DFT results

## cubic HfPbO3 (space group Pm-3m), Pmmm initial structure
DFT-PBE results
energy relative to the Pm-3m structure: -0.01 meV/atom

## PbSrCl4 (space group R-3m), uniaxial strain ∥ [11-20]: +4.5%
DFT-PBE results
energy relative to the unstrained cell: 4.411 meV/atom
uniaxial stress, positive in tension: 1.081 GPa

## PbSrAsI (space group Pmm2), pressure: 1.5 GPa
DFT-PBEsol results
lattice constant a: 4.211 Å
lattice constant b: 4.957 Å
lattice constant c: 7.985 Å
density: 4.947 g/cm³
mean distance to the nearest neighbour: 2.888 Å
shortest distance from I to its first shell of neighbours: 3.137 Å

## Cu2Ni2Co (space group R-3m), -1.5% biaxial strain parallel to (0001)
EAM (force field) results
volume: 11.1 Å³/atom

## SnGeBi2Te5 (space group R3m), +1.2% biaxial strain in the (0001) plane
rev-vdW-DF2 results
strain normal to the (0001) plane: -1.111 %

## Mn5SbO12 (space group C2/m)
PBE+D3(BJ) results
volume: 11.3 Å³/atom

## double perovskite Pb2MgTeO6 (space group Fm-3m)
DFT-PBEsol results
calculated band gap: 1.98 eV

## ordered Hf0.5Zr0.5O2 (space group Cmmm)
MACE-MPA-0+D3(BJ) (machine-learned potential) results
volume: 12.9 Å³/atom

## ordered HgSe0.25Te0.75 (space group P-4m2)
Stillinger-Weber (force field) results
lowest optical phonon at the zone centre (negative if imaginary): 36.53 cm⁻¹

## grattarolaite (Fe3PO7) (space group R3m), -2.4% biaxial strain in the (0001) plane
LDA+U results
remark: not the ground state; doubtful
electron effective mass: 2.43 m_e

## Co13Ca4B4 (space group Cmmm)
DFT-PBE results
magnetic moment: 0.68 μB/atom

## AlGa3P3As (space group R3m), -4.5% equibiaxial strain in (11-20), other strain components zero
PW91 results
electron effective mass: 0.36 m_e